Compound	System	Functional	Bulk CBM minus lowest unoccupied surface-state energy [eV]	Mean in-plane tensile surface stress [N/m]
(01-11) A-Gd2O3 surface	outermost layer O, subsurface Gd	r2SCAN	0.21	2.0